Computed values

We ran DFT-PBE on Ni₃PtGeSi₃ (space group Pm) (-1.2% isotropic strain within the (001) plane) and found that its electronic density of states near the Fermi level (within about 0.2 eV) is 0.329 states/eV per atom, its strain energy per atom is 3.129 meV/atom and its average in-plane stress (tensile positive) is -3.150 GPa.
We ran MACE-MPA-0 (machine-learned potential) on Hg₆S₃Se₂Te (space group P3m1) and found that its stiffness matrix element C44 is 11.59 GPa, its Hill-averaged Poisson ratio is 0.352, its longitudinal wave velocity of the polycrystalline aggregate is 2.848 km s⁻¹, its vt (polycrystal) is 1.360 km s⁻¹ and its elastic Debye temperature θD is 146.5 K.
When BiSbO₂Te₂ (space group Cmmm) (P = 6 GPa) is calculated with DFT-PBE, the largest O–ligand distance in the first coordination shell is 2.260 Å and the volume strain εV is -7.626 %.
We ran DFT (LDA) on InScN₂ (space group P4/mmm) (under uniaxial strain of -0.5% in the [110] direction) and found that its calculated bandgap energy is 0.5 eV.
When SnTiSr₂O₆ (space group I4/m) (under uniaxial strain of +1.5% in the [001] direction) is calculated with DFT-PBEsol, the average electron effective mass is 0.60 m₀.
When SnSiO4 (space group P2) is calculated with HSE06@PBE, the calculated direct gap Eg,dir is 4.443 eV.
When Al₂CuTi₃ (space group P2/m) is calculated with DFT-r2SCAN (remark: doubtful: it includes the strain energy of another functional's geometry), the ΔHf is -0.3 eV per atom.
When a sheet of In5GaSe6 (+2.4% biaxial strain in its plane) is calculated with HSE06@PBE, the CBM depth below vacuum is 4.6 eV.
When WMoS4 (space group P-6m2) is calculated with GFN1-xTB (tight binding) (remark: doubtful: it relaxed to a cell whose proportions differ from the given one's by over 8%), the average volume per atom is 17 Å³ per atom.
We ran PET-OMat-S (machine-learned potential) on MoW₃O₁₂ (space group P4mm) (-2% isotropic strain within the (001) plane) and found that its average volume per atom is 14 Å³ per atom.
When Bi₂Te₂Se (space group R3̄m) (-3% isotropic strain within the (0001) plane) is calculated with SevenNet-0+D3(BJ) (machine-learned potential), the lowest optical-branch frequency at the BZ center (negative for an imaginary mode) is 33.80 1/cm.
We ran MACE-MPA-0 (machine-learned potential) on NbTa2MoC4 (space group Cmm2) and found that its B0 is 335 GPa.
When Al₅Ir (space group R3̄c) is calculated with DFT-PBEsol, the density ρ is 6.073 g cm⁻³, the avg. NN distance rNN is 2.681 Å, the cell parameter a is 4.668 Å, the c lattice constant is 28.44 Å and the average distance from the Ir site to its 12 nearest neighbors is 2.761 Å.
We ran DFT-PBEsol on Mn2SiWO7 (space group Cm) and found that its total magnetic moment per atom is 0.9 μB per atom.
We ran DFT-PBE on Pt₃CoSi₄ (space group Pm) and found that its lowest optical-branch frequency at the BZ center (negative for an imaginary mode) is 58.84 1/cm.
When zincblende CdS is calculated with GW (G0W0 from PBEsol), the calculated direct gap Eg,dir is 1.874 eV. Experimentally, CdS (F-43m) has a band gap of 2.42 eV (sphalerite, 298 K).